Calculated properties

Sc2Pd (space group Fd-3m), Lu substitutional on Sc (14-fold site), 1 in 16; r²SCAN+SOC; substitution energy: 0.01 eV
Cd5ZnS5Te (space group P3m1), Ga substitutional on Cd (site 1 of 5), 1 in 20; PET-OMat-S (machine-learned potential); substitution energy: 0.56 eV
YAgZrS4 (space group Imma), Bi substituting for S (next to 1 Ag, 2 Y and 1 Zr), 1 in 16; MS-B86bl (remark: doubtful: it includes the strain energy of another functional's geometry); substitution energy: 3.77 eV
B4PAs2Sb (space group R3m), Si substitutional on B (next to 4 As), 1 in 16; PBEsol+D3 (remark: doubtful: it includes the strain energy of another functional's geometry); substitution energy: 1.69 eV
Hf2Ge (space group I4/mcm), Au substituting for Ge, 1 in 8; hybrid DFT (HSE06) (remark: doubtful: it includes the strain energy of another functional's geometry); substitution energy: 1.84 eV
Sr2Pt3Zn4In (space group C222), Cd substituting for Zn (site 1 of 3), 1 in 12; hybrid DFT (HSE06); substitution energy: 0.38 eV
USeO5 (space group P2_1/m), S substitutional on O (site 1 of 3), 1 in 20; rVV10; substitution energy: 2.59 eV
L12 Ni3Fe (space group Pm-3m), Cu substitutional on Ni, 1 in 24; DFT (r2SCAN); substitution energy: 0.47 eV
Zr5Sn3P (space group P63/mcm), Bi substituting for P, 1 in 4; DFT (PBEsol); substitution energy: 3.40 eV
Rb2LaOsO6 (space group Fm-3m), Ba substitutional on La, 1 in 4; DFT-LDA (remark: doubtful: it includes the strain energy of another functional's geometry); substitution energy: 3.12 eV
Sr3Pt (space group P312), La substitutional on Sr, 1 in 18; SevenNet-0 (machine-learned potential); substitution energy: 0.08 eV
HfNAt, P substitutional on N in a sheet, 1 in 8; hybrid DFT (HSE06) (remark: doubtful: it includes the strain energy of another functional's geometry); substitution energy: 3.28 eV
chalcopyrite MgSnSb2, Ca substitutional on Mg, 1 in 10; optB86b-vdW (remark: doubtful: it includes the strain energy of another functional's geometry); substitution energy: -0.37 eV
CdHg3ZnTe5 (space group R3m), Se substitutional on Te (site 4 of 5), 1 in 20; DFT (r2SCAN); substitution energy: -0.10 eV
Ca6IrAg5 (space group C2/m), Cd substitutional on Ag (next to 8 Ca), 1 in 15; mBEEF (remark: doubtful: it includes the strain energy of another functional's geometry); substitution energy: 0.15 eV
Fe3Ni13 (space group P-6m2), Co substitutional on Ni (next to 12 Ni), 1 in 39; MACE-MPA-0 (machine-learned potential); substitution energy: -0.03 eV